## Ca2AcUO6 (space group R3)
r2SCAN+U results
magnitude of the U spin magnetic moment with spin-orbit coupling: 0.85 μ_B
total spin magnetic moment with spin-orbit coupling: 0.94 μB per formula unit